According to PBE+D4, Cd₆SSe₅ (P3m1, No. 156) has a theoretical bandgap energy of 0.61 eV.
According to DFT-PBEsol, CsCl (Pm3̄m, No. 221) (-4.5% equibiaxial strain in (110)) has a theoretical E_g (direct) of 4.873 eV. As measured, unstrained CsCl (CsCl type, Pm-3m) has a band gap of 8.3 eV (mostly low-temperature values).
At the LAK level, Zn2Te3O8 (C2/c) (+2% biaxial strain in the (001) plane) (remark: doubtful) shows an electron band mass of 1.12 m0.
At the PBE+D3(BJ) level, P₂Se₃ (P2₁/c, No. 14) shows a lowest zone-center optical phonon frequency (negative if imaginary) of 19.48 1/cm, an average high-frequency dielectric constant of 10.60 and a zero-frequency electronic refractive index (directional average) of 3.255.
At the MACE-MPA-0 (machine-learned potential) level, CoSe (Cmcm, No. 63) (+1% equibiaxial strain in (001)) shows a strain-induced change in total energy of 2.125 meV atom⁻¹ and an average of the two in-plane principal stresses (tension taken as positive) of 2.240 GPa.
At the DFT-r2SCAN level, ordered Mg₀.₇₅Zn₀.₂₅Se (R3̄m, No. 166) shows a harmonic average of the effective mass of holes over crystal directions of 0.581 m0.
According to PBE+D3(BJ), ordered MoS₀.₅SeTe₀.₅ (P3m1, No. 156) (+1.5% equibiaxial strain in (0001), other strain components zero) has a lowest zone-center optical phonon frequency (negative if imaginary) of 29.97 1/cm.
According to DFT-PBE, Ge3C (P2/m) (+2.4% biaxial strain in the (001) plane) has a volume per atom of 18.9 Å³ per atom.
At the DFT-r2SCAN level, K₂Ti₆V₂O₁₇ (C2/m, No. 12) shows a largest single-site spin moment (m_max) of 0.990 Bohr magnetons.
According to PBE+U, Be₃CoFe₈O₁₆ (P4̄m2, No. 115) has an E_form of -1.88 eV per atom.
At the GW (G0W0@PBEsol) level, ordered Ga₀.₅Al₀.₅Sb (P4̄m2, No. 115) shows a theoretical E_g (direct) of 1.220 eV.
At the rev-vdW-DF2 level, ordered W₀.₅Mo₀.₅S₀.₅Te₁.₅ (P3m1, No. 156) (-1% equibiaxial strain in (0001)) shows a strain-induced change in total energy of 2.770 meV atom⁻¹ and an average of the two in-plane principal stresses (tension taken as positive) of -1.855 GPa.